BaBi2In2O7 (R32) was studied in r2SCAN, where its formation enthalpy equals -1.70 eV per atom.

Cr2TaNbC4 (Imma) (Imma order with 62% unlike pairs) was studied in LDA (remark: not the ground state; doubtful: it includes the strain energy of another functional's geometry), where its formation enthalpy equals -0.12 eV per atom.

Within r²SCAN+D3(BJ), Li3LaAs2 (P-3m1, #164) is found to have a formation enthalpy of -1.21 eV per atom.

HfMnCoPt (Pmmm, #47) was studied in BLYP, where its formation enthalpy equals -0.54 eV per atom.

Within PBEsol, Ta3MoN2 (P-3m1, #164) (P-3m1 configuration, 25% heteroatomic pairs) is found to have a formation enthalpy of -0.75 eV per atom.

Within GAM, Sc8Si4TeSe3 (R-3m) is found to have a formation enthalpy of -0.60 eV per atom.

V2Mn3CoSn2 (R3m, #160) was studied in HSE06 (remark: doubtful: it includes the strain energy of another functional's geometry), where its formation enthalpy equals 0.54 eV per atom.

KGaBr6 (P1) was studied in r2SCAN, where its formation enthalpy equals -1.15 eV per atom.

Within rMS-RPBEl, FeCo2Sn (P4/mmm) (remark: doubtful: it includes the strain energy of another functional's geometry) is found to have a formation enthalpy of -0.07 eV per atom.

Fe4PdAl5 (P4/mmm, #123) was studied in MACE-MPA-0 (machine-learned potential), where its formation enthalpy equals -0.45 eV per atom.

Within r2SCAN, PtCd3 (I4/mmm) is found to have a formation enthalpy of -0.25 eV per atom.

Y6Fe4AgAu (I4/mmm, #139) was studied in PBEsol, where its formation enthalpy equals -0.06 eV per atom.

HgBe4Se2Te3 (R3m) was studied in PBEsol, where its formation enthalpy equals -0.34 eV per atom.

Within RPA@r²SCAN, PbSnSe3 (Amm2) (remark: doubtful: the cells may differ in a second way, such as a distortion that only some of them made, so their differences needn't come from the stated change) is found to have a formation enthalpy of -0.23 eV per atom.

Ba3Mn2O7 (Imm2) was studied in HSE06 (remark: doubtful: it includes the strain energy of another functional's geometry), where its formation enthalpy equals -2.32 eV per atom.

Within PBEsol, Cu5PS4Cl2 (Amm2, #38) is found to have a formation enthalpy of -0.34 eV per atom.

Au2CdSiSe2Te2 (Fmm2, #42) was studied in PBEsol, where its formation enthalpy equals -0.12 eV per atom.

Within r2SCAN, GeSb2S4 (I-4m2, #119) is found to have a formation enthalpy of -0.14 eV per atom.

Within LDA, Y2ScAlO6 (R-3, #148) (remark: doubtful: it includes the strain energy of another functional's geometry) is found to have a formation enthalpy of -3.77 eV per atom.

La2Sc3LuO9 (P3m1, #156) was studied in SevenNet-0 (machine-learned potential), where its formation enthalpy equals -3.40 eV per atom.

Within PBEsol, Mn5B2 (C2/c, #15) is found to have a formation enthalpy of -0.33 eV per atom.

Within RPA@PBEsol, TaNbCo5Ni (P4/mmm, #123) (remark: doubtful: it includes the strain energy of another functional's geometry) is found to have a formation enthalpy of -0.13 eV per atom.

Within TM, Co6HfTaTiSi6 (Fmm2, #42) (remark: doubtful: it includes the strain energy of another functional's geometry) is found to have a formation enthalpy of -0.72 eV per atom.

Within PET-OMat-S (machine-learned potential), Co2Pd2Fe3 (I4mm, #107) (remark: doubtful: it relaxed to a cell whose proportions differ from the given one's by over 8%) is found to have a formation enthalpy of 0.02 eV per atom.